Computed values

| Crystal | Symmetry | System | Theory | Remark | Result |
|---|---|---|---|---|---|
| zinc silicon phosphide (ZnSiP2) | P3m1, trigonal | - | PBE+D3(BJ) | - | near-Fermi-level density of states (DOS, window half-width ≈ 0.2 eV) 0.229 states/eV per atom; ⟨vF⟩ 3.765 10⁵ m/s |
| CuIr | P4/mmm, tetragonal | - | LDA | - | near-Fermi-level density of states (DOS, window half-width ≈ 0.4 eV) 1.290 states/eV per atom; enthalpy of mixing ΔH_mix with respect to pure Fm-3m iridium and Fm-3m copper 282.1 meV per atom |
| (100) orthorhombic nickel germanide surface | Pnma, orthorhombic | 10.8-Å-thick slab | LDA | - | work function 4.66 eV |
| Ge3Si3N8 | R3 | Sb substituting for Ge, 1 in 6 | PW91 | doubtful | net μ_spin per cell 0.184 μB; maximum site-projected spin moment 0.039 μB |
| rock-salt YbS | Fm-3m | (001) surface, 8.5 Å film | r2SCAN | 4f levels left out | valence band maximum below the vacuum level 5.03 eV |
| WTi7N8 | P-3m1 | neutral O interstitial, 32-atom cell | SCAN | - | near-Fermi-level density of states (DOS, window half-width ≈ 0.4 eV) 0.419 states/eV per atom |
| Ca2MgCdN2I2 | Cmm2, orthorhombic | neutral point defect Mg_Ca, relative to the pure elements, supercell of 32 atoms | PBE | doubtful: it includes the strain energy of another functional's geometry | formation energy 0.65 eV |
| V3NbO10 | Amm2, orthorhombic | - | HSE06 | - | calculated E_gap 2.91 eV |